Calculated properties

AlPd3 (1 0 1) surface [No. 140], t_film = 6.7 Å by r²SCAN+SOC -> density of states within about 0.2 eV of the Fermi level 0.371 states/eV per atom
heazlewoodite (Ni3S2) by WC -> density of states within about 0.2 eV of the Fermi level 0.399 states/eV per atom
Au2NiZn2, film, in (001) orientation,, ~11 Å thick, indexed on the ordered crystal's axes, outermost Zn replaced by Cu by DFT (PBEsol) -> density of states within about 0.2 eV of the Fermi level 0.409 states/eV per atom
MgGa2, (0001) film, about 10 Å thick, with Sn for the outermost Ga by DFT (PBEsol) -> density of states within about 0.2 eV of the Fermi level 0.402 states/eV per atom
PdRhTi4 (1 0 1) surface [No. 123], t_film = 11.6 Å by r²SCAN+D3(BJ)-ATM -> density of states within about 0.2 eV of the Fermi level 0.777 states/eV per atom
LaY2RhPd2Sn3 [Amm2], (010) surface, 19.4 Å film by DFT (PBEsol) -> density of states within about 0.2 eV of the Fermi level 0.524 states/eV per atom
Os2U (10-10) surface [No. 194], t_film = 14.0 Å by DFT (PBEsol) -> density of states within about 0.2 eV of the Fermi level 2.017 states/eV per atom
SrZn2AlSi [I4mm], (100) surface, 4.2 Å film by r2SCAN meta-GGA -> density of states within about 0.2 eV of the Fermi level 0.417 states/eV per atom
Se2Ti3 [No. 139], two-dimensional (2D) nanosheet, 2-layer slab by HSE06+D3(BJ) -> density of states within about 0.2 eV of the Fermi level 0.285 states/eV per atom
Pt2Si3Ta, film, in (010) orientation,, ~9 Å thick, indexed on the ordered crystal's axes, outermost Ta replaced by Ti by DFT-LDA -> density of states within about 0.2 eV of the Fermi level 0.541 states/eV per atom
HfRuCoAl [F-43m], (110) surface, 6.5 Å film by HSE06 hybrid DFT -> density of states within about 0.2 eV of the Fermi level 0.410 states/eV per atom
AuY2 (0 1 0) surface [No. 62], t_film = 14.7 Å by DFT-LDA -> density of states within about 0.2 eV of the Fermi level 1.077 states/eV per atom
CuLa3 [No. 123] by r²SCAN+SOC -> density of states within about 0.2 eV of the Fermi level 1.379 states/eV per atom, mean Fermi velocity 3.251 10⁵ m/s
Mg4AgIn5 [P4/mmm], (110) surface, 4.5 Å film by DFT (PBEsol) (remark: doubtful) -> density of states within about 0.2 eV of the Fermi level 0.497 states/eV per atom
MgCoGa2 [P21/c], (010) surface, 10.7 Å film by TM -> density of states within about 0.2 eV of the Fermi level 0.520 states/eV per atom
AgNbZr2, film, in (110) orientation,, about 7 Å thick, with lithium in place of the outermost silver by HSE06 hybrid DFT -> density of states within about 0.2 eV of the Fermi level 1.082 states/eV per atom